DFT results

Ba$_2$ZrTiO$_6$ (Amm2); DFT (PBEsol); electron effective mass: 0.66 electron masses
InAl4As4Sb (Imm2), -2.4% uniaxial strain along [100]; DFT-LDA; electron effective mass: 0.14 electron masses
CdHgBe2S4 (P3m1); DFT (PBE); electron effective mass: 0.19 electron masses
Li4TeO5 (P-1), -1.5% biaxial strain in the (010) plane; DFT (PBE); electron effective mass: 0.67 electron masses
GaBP$_2$ (P-6m2); r2SCAN+rVV10; electron effective mass: 0.35 electron masses
MgZnW$_2$O$_8$ (P2); DFT (PBE); electron effective mass: 1.73 electron masses
Ga2Al2SiO8 (Cm), +0.75% biaxial strain in the (001) plane; DFT (PBEsol); electron effective mass: 0.36 electron masses
AgTaO3 (Pm-3m); DFT (PBEsol); electron effective mass: 0.32 electron masses
15R-SiC, -1.5% isotropic strain within the (0001) plane; GFN1-xTB (tight binding); electron effective mass: 0.55 electron masses; vs lab value: unstrained SiC (15R, R3m): electron mass = 1 m_e
InScN$_2$ (P-4m2); DFT (PBEsol); electron effective mass: 0.27 electron masses
NaLiNb$_2$O$_6$ (R3), (11-20) biaxial strain, ε$_∥$ = +1.5%, ε$_⊥$ = 0; DFT (PBEsol); electron effective mass: 1.14 electron masses
Hf2ZrMoO8 (Amm2); mBJ (remark: doubtful); electron effective mass: 1.92 electron masses
CsInO$_2$ (P6$_3$/mmc); DFT (r2SCAN); electron effective mass: 0.32 electron masses
Na$_2$GeO$_3$ (Cmc2$_1$), external pressure of 15 GPa; AM05; electron effective mass: 0.44 electron masses
YSc$_2$In$_2$N$_5$ (P-1); WC; electron effective mass: 0.45 electron masses
MgZnSe$_2$ (P3m1); DFT (PBEsol); electron effective mass: 0.13 electron masses